Simulation summary

FrRuF6 [#148] / HISS (remark: doubtful) / directional harmonic mean hole mass ⟨1/mh*⟩⁻¹ 9.177 mₑ
MgCeSn [I4/mmm], +3% biaxial strain in the (100) plane / PET-OMat-S (machine-learned potential) (remark: without LO-TO splitting) / highest optical phonon frequency at Γ 208 1/cm
InSb3Se2Te4 [#160] / vdW-DF-cx (remark: doubtful: the gap is so narrow that the bands may be crossed or inverted) / calculated energy band gap 0.12 eV
Al2SeSI2 [#2] / BEEF-vdW / Voigt–Reuss–Hill shear modulus 3.79 GPa / E_VRH 9.81 GPa / Poisson's ratio (Voigt–Reuss–Hill average) 0.294
Ti2NiB2 [P4/mbm], on the lattice of Ti2RuB2 / DFT-r2SCAN / electronic density of states near the Fermi level (within about 0.2 eV) 0.827 states/eV per atom
CaZr2Ru2 [#139] / DFT-r2SCAN / formation energy per atom -0.25 eV per atom
CdZn3Se2Te2 [#160], +0.75% [11-20] uniaxial strain / DFT-HSE06 / average strain perpendicular to the loading direction -0.215 %
K3RbF8 [#71] / DFT-HSE06 (remark: doubtful: the average over energy may be far from the value at the Fermi level itself, and can even change the other way) / electronic density of states near the Fermi level (within about 0.4 eV) 0.823 states/eV per atom
RbO2Cl [Cmcm], on the lattice of CsO2Cl / DFT-r2SCAN / calculated energy band gap 2.96 eV
L12 FePd3 / MEAM (force field) / volume 14.2 Å³ per atom
GeSbTe3 [#11] / SCAN (remark: doubtful: it includes the strain energy of another functional's geometry) / formation energy per atom -0.04 eV per atom
Ir2Pt [#71] / SG4 / volume 14.3 Å³ per atom